DFT results

With r2SCAN meta-GGA, we obtain for an O atom (bonded to 2 Ga and 1 Zn; 2.91 Å from the defect) at an O vacancy holding two H (charge 0; as two H on metals; the missing O was bonded to 2 Ga and 2 Zn; nearest metals Ga at 1.8 Å, Zn at 2.1 Å, Ga at 2.7 Å, Zn at 2.7 Å and Zn at 3.6 Å) in reduced-density amorphous InGaZnO4 (ρ = 5.24 g cm⁻³) (remark: not checked against measurements; a learned potential made the glass; includes a lasting rearrangement of the glass; with the core hole its sign may differ) an initial-state O 1s binding-energy shift (relative to its element's mean in the defect-free film) of -0.04 eV and an initial-state O 1s binding-energy shift (relative to the same atom without the defect) of -0.43 eV.